Calculated properties

formula	case	method	remark	result
amorphous In-Ga-O with In:Ga = 1:1	In atom (with a share of the trapped electrons; neighbours O at 2.24, 2.25, 2.29, 2.31 and 2.61 Å; nearest metal Ga at 3.15 Å; 1.74 Å from the defect) at an O vacancy (charge 0; the missing O was bonded to 3 In and 1 Ga; nearest metals In at 1.7 Å, In at 2.0 Å, In at 2.4 Å, Ga at 2.4 Å and Ga at 3.4 Å)	r²SCAN	such values missed their lab check, which had only other elements; a learned potential made the glass	quadrupole coupling C_Q of ¹¹⁵In -46 MHz; field-gradient asymmetry η 0.60
amorphous InGaZnO_x (In/Ga/Zn molar ratio 2/1/3)	O atom (bonded to 1 In, 1 Ga and 1 Zn; to 2 In, 1 Ga and 1 Zn without the defect; 3.67 Å from the defect) at an O vacancy (charge +2; the missing O was bonded to 3 In and 1 Zn; nearest metals Zn at 2.1 Å, In at 2.2 Å, In at 2.4 Å, In at 2.6 Å and In at 3.5 Å)	r²SCAN	such values missed their lab check; a learned potential made the glass; includes a lasting rearrangement of the glass	quadrupole coupling C_Q of ¹⁷O 5.02 MHz; field-gradient asymmetry η 0.68
RhF₆ on C₂H₅-precovered Rh(111) (5.0 C₂H₅/nm²)	1.01 nm² of surface per periodic cell	RPBE//rev-vdW-DF2	the same calculation in rev-vdW-DF2 missed its lab check on clean surfaces	adsorption energy (negative if bound) -2.27 eV; change in adsorption energy from the clean surface (positive if weaker) 0.79 eV
Ru(acac)2(CO)2 adsorbed on Ru(0001) precovered with 5.0 CH3 per nm²	1.59 nm² cell, acac: acetylacetonate	RPBE//rev-vdW-DF2	the same calculation in rev-vdW-DF2 missed its lab check on clean surfaces	adsorption energy (negative if bound) 2.30 eV; change in adsorption energy from the clean surface (positive if weaker) 1.78 eV
clean NiSi(010) slab (Miller indices referred to the Pnma cell with b shortest)	surface Si atom (bonded to 4 Ni and Si, and to C of the adsorbate; 0.1 Å above the adsorbate-free surface's top heavy atom) beside intact adsorbed Cr(CO)6, θ = 0.89 nm⁻²	PBEsol ΔSCF on r2SCAN+rVV10 geometries	its lab check passed, but had no case like this; the thin slab distorts; the surface is metastable, as it has a lower form; at best metastable, as a reacted form is lower	core-level Si 2p3/2 binding energy (from the Fermi level, calibrated to one measured line) 99.29 eV; core-level Si 2p3/2 binding-energy shift (relative to the substrate's own line) -0.47 eV
an S vacancy near the interface of amorphous SiO2 on monolayer MoS2	1.5 Å into the monolayer MoS2 from interface 2, at a site bonded to 3 Mo	HSE06+D3(BJ)	one site in one model; one charge is only metastable; a nearby site is lower; the defect moves or rebonds away from this site; includes a wider rearrangement of the stack; not converged with the cell's size; a broken-symmetry spin state; this method missed its lab check	mass-weighted displacement ΔQ between the charge states (-1/-2) 19.5 amu^½ Å
gaseous HfCp2F2	name: bis(cyclopentadienyl)difluorohafnium	binary-encounter-Bethe (BEB) theory on G0W0 levels//ωB97X-D3(BJ)	not checked against measurements	total electron-impact ionization cross section at 10 eV 0.420 Å²; total electron-impact ionization cross section at 12 eV 1.64 Å²; total electron-impact ionization cross section at 15 eV 4.20 Å²; total electron-impact ionization cross section at 20 eV 10.2 Å²; total electron-impact ionization cross section at 30 eV 19.4 Å²; total electron-impact ionization cross section at 50 eV 27.2 Å²
a single W adatom on Ta(110) with Ag in a quarter of its top layer	-	r2SCAN+rVV10	not checked against measurements; the added element's arrangement is assumed	hopping diffusion barrier in the easiest direction 1.364 eV; barrier for exchange with a surface atom 0.705 eV